Simulation summary

reaction 1/2 [Cu(Me-amd)]2(g) + [AlCl3]2(g) + 5/2 H2(g) → CuAl2(s) + CH3CHNCH3(g) + HCN(g) + 6 HCl(g), Me-amd: N,N'-dimethylacetamidinate | ωB97M-V with measured sublimation enthalpies and rev-vdW-DF2's formation energy of the solid (remark: this method missed its lab check) | heat of reaction at 298 K (ΔH) 8.24 eV
the reaction 8 Al(C2H5)3(g) + RuCl2(CO)3(g) → RuAl6(s) + 2 AlCl(g) + 12 C2H4(g) + 12 C2H6(g) + 3 CO(g) | CCSD(T) with measured sublimation enthalpies and rev-vdW-DF2's formation energy of the solid | heat of reaction at 298 K (ΔH) 0.63 eV